Simulation summary

ordered Ga0.5Al0.5S [R3m] by r²SCAN → ε∞ (r2SCAN) 5.62
α-SrCN2 [Pnma] by r²SCAN → ε∞ (r2SCAN) 3.06